Computed values

Calculations on Zn(C2H5)(hexafluoroacetylacetonate) adsorbed on Ir(111) (hfac: hexafluoroacetylacetonate) with rev-vdW-DF2 (remark: this method missed its lab check on binding energies; some starts fell apart, so it may be short-lived) yield a harmonic free energy of adsorption at 10 Pa (200 °C) of -0.98 eV, a harmonic free energy of adsorption at 10 Pa (300 °C) of -0.64 eV and a harmonic free energy of adsorption at 10 Pa (400 °C) of -0.30 eV.

With PBEsol on HSE06 geometries, we obtain for the complex formed by a nitrogen vacancy and magnesium incorporated on the silicon sublattice in β-trisilicon tetranitride (charge -2, spin 1/2, on the N site with 3 Si at a mean 1.73 Å, about Cs symmetry, nucleus: N with 2 Si at 1.66 Å and 1 Mg at 2.00 Å, 3.05 Å from the atom with the most spin) (remark: the sign means little, as η is near 1) a quadrupole coupling eQVzz/h of ¹⁴N of -1.47 MHz.

Calculations on an isolated Sr⁰–W⁰ atom pair (lowest electronic state found, relative to the separate atoms) with scalar-relativistic MP2 (remark: not checked against measurements; lacks spin-orbit coupling, which matters here) yield an interaction energy (1.8 Å apart) of 6.009 eV, an interaction energy (2 Å apart) of 2.572 eV, an interaction energy (2.4 Å apart) of 0.374 eV, an interaction energy (2.6 Å apart) of -0.425 eV and an interaction energy (2.8 Å apart) of -0.781 eV.

With DD-RSH-CAM, we obtain for antimony incorporated on the aluminum sublattice in Al7BN8 [No. 8] (an ordered alloy, on the 4b site with 4 N neighbours at a mean 1.90 Å) a transition level above valence band (0/-2) of 5.00 eV and a transition level below conduction band (0/-2) of 0.91 eV.